DFT results

| formula | symmetry | functional | result |
|---|---|---|---|
| SrMnNpO5 | P-1 | r2SCAN+U | average atomic basin volume of strontium from Bader analysis 17.3 Å3; average atomic basin volume of manganese from Bader analysis 12.3 Å3; average atomic basin volume of neptunium from Bader analysis 14.1 Å3; average atomic basin volume of oxygen from Bader analysis 15.6 Å3 |
| Ni2Ru4Pt3 | C2/m | r2SCAN | average atomic basin volume of nickel from Bader analysis 10.2 Å3; average atomic basin volume of ruthenium from Bader analysis 13.3 Å3; average atomic basin volume of platinum from Bader analysis 15.9 Å3 |